Simulation summary

When rhombohedral SrCu₄As₂ [R-3m, no. 166] (relaxed using the r2SCAN functional) is calculated with r²SCAN + spin-orbit coupling + Boltzmann transport with a constant mean free path (remark: not checked against measurements), the transverse orbital magnetoresistance Δρ/ρ (averaged over three axes, with field times mean free path at 100 T nm) is 0.93 %, the transverse orbital magnetoresistance Δρ/ρ (averaged over three axes, with field times mean free path at 1000 T nm) is 39 %, the longitudinal orbital magnetoresistance Δρ/ρ (averaged over three axes, with field times mean free path at 100 T nm) is 0.50 % and the longitudinal orbital magnetoresistance Δρ/ρ (averaged over three axes, with field times mean free path at 1000 T nm) is 19 %. We ran B3LYP-D4/C-PCM on the second intermediate that forms as HCl cleaves the Si–N bond of an aqueous SiF₃-N(SiH₃)₂ cluster representing silicon nitride (3 further explicit waters, etchant at 1 mol/L, its parts already together, associative path; at this point: adduct) and found that its Si-N distance (bond to the leaving group) is 1.731 Å, its Si-O distance (new bond) is 1.693 Å and its angle between the new bond and the bond to the leaving group is 122 degrees. When the gas-phase reaction GeH3Br → GeH2Br + H is calculated with a collision-limit estimate on ωB97M-V//PBE0-D3(BJ) (remark: not checked against measurements), the log10 of an upper bound on the high-pressure rate constant in s⁻¹ (200 °C) is -20.4, the log10 of an upper bound on the high-pressure rate constant in s⁻¹ (300 °C) is -13.8 and the log10 of an upper bound on the high-pressure rate constant in s⁻¹ (400 °C) is -9.2. We ran HSE06 on a N interstitial defect in monoclinic InGaZnO₄ [P2/m, no. 10] (Ga and Zn ordered in rows, charge +2, spin 1/2, about Cs symmetry, nucleus: In with 6 O at 2.10 to 2.39 Å, 3.07 Å from the atom with the most spin, mean of 2 alike) (remark: the isotropic part lacks core polarization) and found that its isotropic ¹¹⁵In hyperfine coupling a is 50.3 MHz and its axial ¹¹⁵In hyperfine coupling b (A∥ = a + 2b) is 3.15 MHz.